Task: estimate the hybrid DFT (HSE06) result for Bi2TeO6 in Cmce, #64 (under uniaxial strain of +1% in the [010] direction).
Answer: computed band gap 2.79 eV